{"formula": "hydrogen-terminated Si0.5Ge0.5 (100) in the 2×1 reconstruction with singly capped dimer atoms", "case": "recoil ejection of Si from the surface, kick along the outward normal to the Si atom, which has 3 Si-Ge and 1 Si-Si bonds to the surface and lies 2.69 Å below the highest atom, 1.22 nm² cell at 0 K, one trajectory after a recoil of 11.6 eV", "xc": "r2SCAN molecular dynamics", "attractive force drawing Si back to the surface after 6.16 fs [eV/Å]": 4.86, "attractive force drawing Si back to the surface after 13.05 fs [eV/Å]": 4.05, "attractive force drawing Si back to the surface after 19.52 fs [eV/Å]": 2.05, "attractive force drawing Si back to the surface after 27.62 fs [eV/Å]": 1.05, "attractive force drawing Si back to the surface after 36.2 fs [eV/Å]": 1.47, "attractive force drawing Si back to the surface after 45.46 fs [eV/Å]": 2.03}